formula, space group, case, functional, remark, result
one excess Mn atom in methyl-terminated silicate glass (SiCOH) having 2 methyl groups per 3 Si atoms, -, "charge state q = +2, lowest-energy site per supercell, averaged over supercells", r²SCAN, this method missed its lab check; the glass is a bond-switching model, nearest-neighbour distance from Mn 2.12 Å
silicon, Fd-3m, "Mn substituting for Si at the 90° Shockley partial, Burgers vector 1/6⟨112⟩, line along ⟨110⟩, glide plane (111), core structure: glide set, with the single-period reconstruction, one defect per 15.4 Å of line", r²SCAN, -, "Mn nearest-neighbour distance at the dislocation core (q = 0) 2.41 Å; Loewdin partial charge of the manganese atom at the dislocation core, for overall defect charge 0 0.86 e; local magnetic moment of Mn at the dislocation core, charge state 0 (Hirshfeld partitioning) 3.46 μB; separation between the most favourable binding site and the centre of the dislocation core in charge state 0 0.9 Å; excess Voronoi volume of its most stable site in the clean dislocation core, for charge state 0 -1.2 %"